## hexagonal Ta$_2$TiN$_3$ (space group P-6, #174)
PET-OMat-S (machine-learned potential) results
polycrystalline shear modulus in the Voigt-Reuss-Hill approximation: 161.2 GPa
Hill-averaged Young's modulus: 401.2 GPa
elastic stiffness coefficient c$_{11}$: 456.2 GPa
elastic stiffness coefficient c$_{12}$: 178.4 GPa
elastic stiffness coefficient c$_{13}$: 126.3 GPa
elastic stiffness coefficient c$_{33}$: 581.5 GPa

## hexagonal Ru$_2$CoNi (space group P-6m2, #187)
SCAN results
magnetization M: 0.23 μB per atom